[HSE06 ΔSCF on r2SCAN geometries] 4H-CSi, Al(Si)-As(Si) pair, 4H polytype, charge 0, on the Si site with 4 C at 1.89 to 1.90 Å and the Si site with 4 C at 1.88 to 1.89 Å, atom: Al with 4 C at 1.97 to 1.99 Å, part of the defect (remark: such values missed their lab check, which had only other elements): Al 2p BE shift referenced to the aluminum-on-silicon defect with charge -1 = 0.43 eV
[r2SCAN ΔSCF] cubic In2O3, Al(In)-Mo(In) pair, charge +3, on the In site with 6 O at 2.18 Å and the In site with 6 O at 2.13 to 2.23 Å, atom: Al with 5 O at 1.85 to 1.97 Å, part of the defect (remark: such values missed their lab check, which had only other elements): Al 2p BE shift referenced to the aluminum-on-indium defect with charge 0 = 0.97 eV, Al 2p initial-state CLS vs. Al_In (q = 0) = 0.95 eV, final-state relaxation contribution to the Al 2p BE shift (reference: Al on the In sublattice at charge 0) = 0.02 eV
[PBEsol ΔSCF on r2SCAN geometries] C [Fd-3m], Al on C's site next to B on C's site, charge 0, atom: Al with 3 C at 1.78 Å and 1 B at 1.93 Å, part of the defect (remark: such values missed their lab check, which had only other elements; one k-point can split like atoms by about 0.3 eV): Al 2p BE shift referenced to the aluminum-on-carbon defect with charge -1 = 2.28 eV
[HSE06 ΔSCF on r2SCAN geometries] sapphire (Al2O3), C(O)-Hf(Al) pair, charge -1, atom: Al with 1 C at 1.85 Å and 5 O at 1.88 to 2.07 Å, 1.9 Å from the defect (remark: such values missed their lab check, which had only other elements): Al 2p BE shift vs. pristine crystal = -1.66 eV
[r2SCAN ΔSCF] monoclinic Ga2O3, Al(Ga)-Ge(Ga) pair, charge +1, on the Ga site with 6 O at 1.94 to 2.07 Å and the Ga site with 4 O at 1.84 to 1.87 Å, atom: Al with 6 O at 1.87 to 1.98 Å, part of the defect (remark: such values missed their lab check, which had only other elements): Al 2p BE shift referenced to the aluminum-on-gallium defect with charge 0 = 0.46 eV, Al 2p initial-state CLS vs. Al_Ga (q = 0) = 0.46 eV, final-state relaxation contribution to the Al 2p BE shift (reference: Al on the Ga sublattice at charge 0) = 0.00 eV
[HSE06 ΔSCF] amorphous Al2O3 on amorphous InGaZn4O7, Al atom (bonded to 3 O at 1.72 to 1.82 Å and 1 N at 1.90 Å; bonded to the added N; 0.6 Å into the amorphous InGaZn4O7 from the interface) at an O vacancy with added N (charge -1; 0.9 Å into the amorphous InGaZn4O7 from the interface) in a stack (remark: atoms' shifts narrowly missed their lab check; one small model of the interface; the frozen core made Al's shifts 12% off in test molecules): Al 2p core-level shift relative to the same atom in the defect-free structure = -1.02 eV
[r2SCAN ΔSCF] wurtzite AlN [P63mc], Li on Al's site next to S on N's site, charge -1, atom: Al with 3 N at 1.86 to 1.87 Å and 1 S at 2.18 Å, 2.2 Å from the defect (remark: such values missed their lab check, which had only other elements): Al 2p BE shift vs. pristine crystal = -0.33 eV, Al 2p initial-state CLS vs. defect-free bulk = -0.22 eV, final-state term of the Al 2p CLS (referenced to the defect-free bulk) = -0.11 eV
[PBEsol ΔSCF on r2SCAN geometries] h-BN [P6_3/mmc], Al(B)-N(B) pair, at the measured lattice, charge 0, atom: Al with 4 N at 1.75 to 2.08 Å, part of the defect (remark: such values missed their lab check, which had only other elements): Al 2p BE shift referenced to the aluminum-on-boron defect with charge 0 = 0.17 eV
[HSE06 ΔSCF on r2SCAN geometries] Ge, Al(Ge)-Li(i) pair, at the measured lattice, charge 0, atom: Al with 4 Ge at 2.41 to 2.49 Å and 1 Li at 2.55 Å, part of the defect (remark: such values missed their lab check, which had only other elements; one k-point can split like atoms by about 0.3 eV): Al 2p BE shift referenced to the aluminum-on-germanium defect with charge -1 = 0.40 eV
[PBEsol ΔSCF on HSE06 geometries] Al2O3 film on the As-terminated In0.5Ga0.5As(001) substrate, Al atom (bonded to 3 O at 1.82 to 1.90 Å and 2 Al at 2.66 to 2.83 Å; 1.2 Å from the defect's centre; 3.7 Å into the amorphous Al2O3 from the interface) at an O vacancy (charge 0; 2.8 Å into the amorphous Al2O3 from the interface) in a stack (remark: atoms' shifts narrowly missed their lab check; one small model of the interface; the alloy is an ordered stand-in; a final state kept from drawing electrons into an empty level; the frozen core made Al's shifts 12% off in test molecules; not converged with the cell's size): Al 2p chemical shift from the average binding energy in the bulk-like region of the amorphous Al2O3 in the absence of the defect = -0.49 eV, initial-state term of the Al 2p XPS chemical shift, measured from the mean peak position within the amorphous Al2O3 layer of the model without the defect = 0.27 eV
[r2SCAN ΔSCF on HSE06 geometries] amorphous Al2O3/amorphous In3GaZn2O8 heterostructure, Al atom (bonded to 1 F at 1.73 Å and 3 O at 1.77 to 1.80 Å; bonded to the added F; 1.3 Å into the amorphous Al2O3 from the interface) at an O vacancy with added H and F (charge +2; 1.5 Å into the amorphous Al2O3 from the interface) in a stack (remark: atoms' shifts narrowly missed their lab check; one small model of the interface; includes a wider rearrangement of the stack; the frozen core made Al's shifts 12% off in test molecules): Al 2p core-level shift relative to the same atom in the defect-free structure = 0.75 eV
[r2SCAN ΔSCF] rhombohedral LaAlO3 [R-3c], Zn on Al's site, charge -1, atom: Al with 6 O at 1.83 to 1.92 Å, 3.8 Å from the defect (remark: such values missed their lab check, which had only other elements): Al 2p BE shift vs. pristine crystal = -0.28 eV, Al 2p initial-state CLS vs. defect-free bulk = -0.25 eV, final-state term of the Al 2p CLS (referenced to the defect-free bulk) = -0.03 eV
[HSE06 ΔSCF] Al2O3/Si(001), Al atom (bonded to 5 O at 1.86 to 1.98 Å; 1.8 Å from the defect's centre; 4.8 Å into the amorphous Al2O3 from the interface) at an O vacancy (charge 0; 4.3 Å into the amorphous Al2O3 from the interface) in a stack (remark: atoms' shifts narrowly missed their lab check; one small model of the interface; the frozen core made Al's shifts 12% off in test molecules): Al 2p core-level shift relative to the same atom in the defect-free structure = -0.12 eV
[PBEsol ΔSCF on HSE06 geometries] amorphous ZrO2/amorphous Al2O3 heterostructure, Al atom (bonded to 4 O at 1.84 to 1.87 Å; 1.7 Å from the defect's centre; 2.7 Å into the amorphous Al2O3 from the interface) at an O vacancy (charge 0; 1.1 Å into the amorphous Al2O3 from the interface) in a stack (remark: atoms' shifts narrowly missed their lab check; one small model of the interface; the frozen core made Al's shifts 12% off in test molecules): Al 2p chemical shift from the average binding energy in the bulk-like region of the amorphous Al2O3 in the absence of the defect = -0.86 eV, initial-state term of the Al 2p XPS chemical shift, measured from the mean peak position within the amorphous Al2O3 layer of the model without the defect = -0.15 eV, ΔBE(Al 2p), final-state component, w.r.t. avg. BE inside defect-free a-Al2O3 = -0.71 eV